When Ga5Al3Se5S3 [P3m1] (+1.5% uniaxial strain along [1-100], other dimensions held) is calculated with HSE06+D3, the mean nearest-neighbour distance is 2.407 Å, the shortest Ga–neighbor distance in the first coordination shell is 2.361 Å and the maximum first-shell bond length around gallium is 2.497 Å.
We ran AM05 on MgNbFe2 [Fm-3m] and found that its E$_{form}$ is 0.1 eV/atom.
When triclinic Zn$_2$Sn$_2$AsP$_2$Sb [P1] is calculated with PET-MAD-S 1.6 (machine-learned potential), the VRH shear modulus G is 33.31 GPa, the E$_{VRH}$ is 84.03 GPa, the isotropic Poisson ratio (VRH) is 0.261, the polycrystalline longitudinal sound velocity is 4.475 km s⁻¹, the polycrystalline shear wave velocity is 2.543 km s⁻¹ and the θ$_D$ from the mean sound velocity is 286.9 K.
We ran HSE06+D3(BJ) on C10H16N2O3Te4 [C2/c] and found that its electron band mass is 3.57 m0.
When trigonal Ga$_2$Al$_4$Sb$_3$As$_3$ [P3m1] is calculated with r2SCAN, the polycrystalline shear wave velocity is 2.905 km s⁻¹ and the θ$_D$ from the mean sound velocity is 324.5 K.
When tetragonal V$_2$Co [I4/mcm] is calculated with r2SCAN, the V/N is 12 Å³ per atom.
When Pt2S3 [R-3m] (at 3 GPa) is calculated with r²SCAN+D3(BJ), the theoretical bandgap is 0.0 eV.
We ran SevenNet-0 (machine-learned potential) on cubic LuCuO$_3$ [Pm$\bar{3}$m] and found that its bulk modulus K is 191 GPa.